First-principles data

Q: What does DFT (r2SCAN) give for IrCu₅ (space group R32) ((101̄0) plane strained biaxially by -2.25%, remaining dimensions unchanged)?
A: The D(E) averaged from about 0.2 eV below to about 0.2 eV above EF is 0.423 states/eV per atom and the half-trace of the in-plane stress tensor (compression negative) is -10.67 GPa.

Task: estimate the DFT-PBEsol result for HfFe₅ (space group F4̄3m) ((001) plane strained biaxially by +2%, remaining dimensions unchanged).
Answer: energy relative to the unstrained structure 10.93 meV per atom and half-trace of the in-plane stress tensor (compression negative) 7.392 GPa

Q: What does DD-RSH-CAM give for GeF₄ (space group C2/c)?
A: The calculated Eg^dir is 13.72 eV.

Q: What does GFN1-xTB (tight binding) give for NbPt₂SSe₅ (space group P3m1) (under an applied pressure of 2 GPa)?
A: The D(E) averaged from about 0.2 eV below to about 0.2 eV above EF is 0.998 states/eV per atom.